DFT results

Task: estimate the transition-state theory on ωB97M(2)//PBE0-D3(BJ) result for the gas-phase reaction Se(OMe)2 + NH3 → Se(NH2)(OMe) + MeOH (remark: not checked against measurements; the barrier from the reactants' complex may be much higher).
Answer: log10 of the rate per molecule in s⁻¹ under 100 Pa of the co-reactant (200 °C) -13.4, log10 of the rate per molecule in s⁻¹ under 100 Pa of the co-reactant (300 °C) -10.6 and log10 of the rate per molecule in s⁻¹ under 100 Pa of the co-reactant (400 °C) -8.7

Task: estimate the dielectric-dependent range-separated hybrid r2SCAN result for C on B's site in free-standing monolayer h-BN.
Answer: most stable charge with Fermi level in mid gap 1 e, highest stable charge 1 e and lowest stable charge -1 e

Q: What does rev-vdW-DF2 give for subsurface interstitial N in stepped Ir(211) (N: 1.4 at./nm², strongest-binding site 2.15–4.3 Å deep) (remark: this method missed its lab check on pure metals)?
A: The absorption energy (N taken from gaseous NH3 minus 3/2 H2, negative if exothermic) is 3.49 eV and the energy relative to N on the surface is 3.28 eV.

Task: estimate the RPBE//rev-vdW-DF2 result for MoOCl4(ads) → MoOCl3(ads) + Cl(ads) on Mo(110) at a C2H5 precoverage of 3.6 nm⁻² (surface cell area 1.12 nm²) (remark: the layer rearranges into a higher form than its reference, and a lower one may exist; an adsorbed state may be short-lived; it may split as it lands; the top lies below the separated reactants or products).
Answer: activation barrier from the adsorbed reactant -0.01 eV

Task: estimate the r2SCAN+rVV10 result for the etch reaction ZnO(s) + 2 HCl(g) + 2 NMe3(g) → ZnCl2(NMe3)2(g) + H2O(g) of bulk crystalline ZnO (space group P63mc).
Answer: overall reaction energy per atom removed -2.11 eV

Q: What does rev-vdW-DF2 give for *BH3 + *Cl → *BH2 + *HCl on Cu(111) (remark: not checked against measurements)?
A: The reaction energy (each species adsorbed separately) is 1.58 eV.

Q: What does PBEsol on rescaled r2SCAN geometries (VASP) give for Ga on Si's site at the intrinsic stacking fault on (111) in Si (space group Fd-3m) (charge 0, with its carrier, as in a heavily doped crystal) (remark: not checked against measurements; may be wrong, to judge by measurements)?
A: The segregation energy (on the site nearest the fault plane, negative if bound) is -0.107 eV.

Task: estimate the hybrid DFT (HSE06) result for F on O's site in amorphous In-Ga-Zn oxide (In:Ga:Zn = 10:1:1) (remark: a learned potential made the glass; not checked against measurements; the sites that gave a value needn't be typical).
Answer: standard deviation over sites of the reaction energy of filling the O vacancy (from ½F2, charge 0 when empty and +1 when filled, Fermi level at the conduction band minimum) 0.48 eV

Q: What does RPBE//r2SCAN+rVV10 give for the reaction GeH4(g) + H* → GeH3* + H2(g) (exchange with a surface group; the molecule's Ge atom gives one of its own H atoms to the leaving group, and takes the surface's) at a surface Si atom on H-covered Si(001)-2×1, with one P atom just under the site (2.36 nm² cell) (remark: not checked against measurements; the saddle covers only part of the step)?
A: The activation barrier (from the adsorbed state) is 1.99 eV, the transition-state energy (relative to the separated reactants) is 2.17 eV and the overall barrier (largest rise from any state to a later one, desorption included) is 2.17 eV.

Q: What does HSE06 on r2SCAN+rVV10 geometries give for Ta,N-codoped t-ZrO2 (P42/nmc) with 3.12% Ta on the cation sublattice and 1.56% N on the anion sublattice (zero pressure, one Zr31TaO63N SQS) (remark: not checked against measurements)?
A: The highest filled level relative to the polar Pca21 phase's (aligned at the anions) is -0.07 eV and the lowest empty level relative to the polar Pca21 phase's (aligned at the anions) is 0.11 eV.

Task: estimate the scalar-relativistic r2SCAN result for the Nb + Au system (two neutral atoms in free space) (for the lowest-energy unrestricted determinant found).
Answer: expectation value of S² (1.4 Å apart) 6.01, expectation value of S² (1.5 Å apart) 6.01, expectation value of S² (1.6 Å apart) 6.01, expectation value of S² (1.8 Å apart) 6.01, expectation value of S² (2 Å apart) 6.01 and expectation value of S² (2.2 Å apart) 6.01

Q: What does PBEsol on r2SCAN+rVV10 geometries give for an isolated slab with 5 metal-atom layers built from bulk P21/c HfO2 in the (-111) orientation (pristine surface) (remark: not checked against measurements)?
A: The surface energy (mean of both faces) is 1.18 J/m2, the energy relative to the bulk monoclinic (P21/c) phase is 320.4 meV per cation and the magnitude of the difference between its faces' vacuum levels is 0.00 eV.

Q: What does hybrid DFT (HSE06) give for amorphous indium gallium zinc oxide (In:Ga:Zn = 3:2:1 in atomic ratio) with interstitial oxygen (site giving a peroxo group in the 0 state, bound through one O to two In at 2.10 and 2.12 Å and through the other to Zn at 2.18 Å and In at 2.21 Å, EF at the CB edge, μ_O taken from ½O2) (remark: a learned potential made the glass; not checked against measurements, and a related check on crystals missed; one site in one model)?
A: The formation energy (charge 0) is 0.83 eV and the formation energy (charge -2) is -0.82 eV.

Q: What does r2SCAN+rVV10 give for RP-structured Ca3Ti2O7 ((001) film at +2% biaxial strain, space group Cmc21, the ideal Ruddlesden-Popper cell's axes a ≤ b) (remark: not checked against measurements)?
A: The mean polar displacement of Ti along a is 0.091 Å, the mean polar displacement of Ti along b is 0.091 Å and the mean polar displacement of Ti along c is 0.000 Å.

Q: What does transition-state theory on r2SCAN-D4//PBE0-D3(BJ) give for the gas-phase reaction Zr(nPr)(OMe)3 → ZrH(OMe)3 + propene (remark: not checked against measurements)?
A: The log10 of the high-pressure rate constant in s⁻¹ (200 °C) is -0.4, the log10 of the high-pressure rate constant in s⁻¹ (300 °C) is 2.0 and the log10 of the high-pressure rate constant in s⁻¹ (400 °C) is 3.7.

Q: What does r2SCAN+rVV10 give for the etch step NF3(g) → F (on 1 Ti) + F (on 2 Ti) + NF (on 1 O), which frees NOF (NF3 breaking its N-F bond) on anatase TiO2(101) without adsorbates (1.16 nm² surface cell)?
A: The Bader charge of the reacting Ti atom at the transition state is 2.37 e, the Bader charge of the reacting O atom at the transition state is -1.01 e, the Bader charge of the reacting N atom at the transition state is 0.88 e and the Bader charge of the reacting F atom at the transition state is -0.56 e.

Q: What does DFT (PBEsol) give for V_O defect in a stack of a-Al2O3 sandwiched between TaN(001) electrodes, with added O at an areal density of 4.8 nm⁻² (distance to the outermost electrode plane 2.0 Å, interface 2, neighbours: 1 Al, 1 Ta, sheet density 8.0×10¹³ cm⁻²) (remark: one site in one model; only metastable here; includes a wider rearrangement of the stack; not checked against measurements)?
A: The formation energy at the electrode's Fermi level (against O2 molecules) is 5.66 eV, the scavenging energy to move this site's O into the electrode (negative if favourable) (between the electrode's inner atoms) is 5.41 eV and the energy to move this site's O to the nearer interface (negative if favourable) is 2.56 eV.

Q: What does DFT (r2SCAN) give for vacancy-assisted titanium migration in nickel silicide (NiSi) (space group Pnma) (at a Ni lattice site with a paired Ni vacancy, cell axes ordered b < a < c, rich limits bounded by the pure elements or by spontaneously forming vacancies, no competing compounds included) (remark: this method missed its lab check; an upper bound; diffusion in real samples may be far faster)?
A: The activation energy of diffusion with equilibrium vacancies (Ni-rich) is 3.95 eV and the activation energy of diffusion with equilibrium vacancies (Si-rich) is 3.00 eV.

Task: estimate the DFT (r2SCAN) result for a single H trapped at an O vacancy in amorphous In–Ga–O with an In:Ga cation ratio of 1:2 (charge state +1, H bonded to two Ga atoms (1.63 and 1.74 Å), closest O 2.28 Å away from H) (remark: a learned potential made the glass; this method's wavenumbers just missed their lab check).
Answer: highest harmonic wavenumber of H 1786 cm-1 and Bader charge of H -0.48 e

Q: What does ωB97M-V//ωB97X-D3(BJ) give for the gas-phase electron-impact dissociative ionization PF5 + e⁻ → F⁺ + PF4 + 2e⁻ (remark: not checked against measurements)?
A: The thermochemical threshold energy at 0 K is 23.00 eV.

Q: What does r2SCAN-D4//ωB97X-D3(BJ) give for the gas-phase dissociation ZnMe(NEt2) → Zn(NEt2) + CH3 (remark: not checked against measurements)?
A: The bond dissociation energy at 0 K is 3.06 eV.

Q: What does ωB97M-V//r2SCAN+rVV10 give for the reaction RuCpEt(CO)2 → Ru(C5H5)Et(CO)* + CO (RuCpEt(CO)2 = dicarbonyl(cyclopentadienyl)(ethyl)ruthenium) on hydroxylated m-ZrO2(-111) slab carrying 4.5 bridging OH per nm² (1.33 nm² supercell) (remark: not checked against measurements)?
A: The reaction energy (from the separated reactants to the adsorbed products) is -0.50 eV, the reaction energy (from the separated reactants to the separated products) is -0.01 eV and the desorption energy of the gaseous product is 0.49 eV.

Task: estimate the PBE0-D3(BJ)//ωB97X-D3(BJ) result for the gas-phase ion-pair formation e⁻ + IrH2F → IrH2⁺ + F⁻ + e⁻ (remark: not checked against measurements).
Answer: thermochemical threshold energy at 0 K 9.48 eV

Task: estimate the ωB97M-V//ωB97X-D3(BJ) result for gaseous LaF2 (name: lanthanum difluoride) (remark: not checked against measurements).
Answer: vertical electron affinity 0.95 eV